Task: estimate the HSE06 result for cubic perovskite SrFeO3 [Pm-3m].
Answer: average volume per atom 11.3 Å3/atom

Task: estimate the r2SCAN result for AgCu$_{2}$AsS$_{4}$ [Fmm2].
Answer: lattice constant a 7.819 Å, unit-cell edge length b 7.820 Å, c lattice constant 10.16 Å, calculated density 4.684 g/cm³, nearest-neighbor distance averaged over all atoms 2.284 Å and mean bond length at the S site for 4-fold coordination 2.337 Å

Q: What does r2SCAN give for As substituting for Li (site 1 of 3) in Li7TaO6 [R3] (1 in 14)?
A: The energy of substitution is 6.19 eV.

Task: estimate the HSE03 result for In$_{2}$GaP$_{2}$As(010) surface [Cm] (film 10.2 angstroms in thickness).
Answer: E$_{vac}$ − E$_{CBM}$ 3.96 eV